First-principles data

1. β-Si3N4(0001) with 6.0 OH and 6.0 NH per nm², after replacing 2.0 OH per nm² by Br, 1.50 nm² cell: r2SCAN+rVV10 (remark: from a provisional projection; the starting surface has a lower form) mean Br-Si ICOHP (added Br bonded to 1 Si) -6.49 eV, mean Br-Si bond order ICOBI (added Br bonded to 1 Si) 0.85